Simulation summary

orthorhombic BiNi2AlO6 (space group #74) | r²SCAN+U+rVV10 | formation enthalpy: -1.61 eV/atom
orthorhombic BaNi2Cl6 (space group #60) | r²SCAN+U | formation enthalpy: -1.58 eV/atom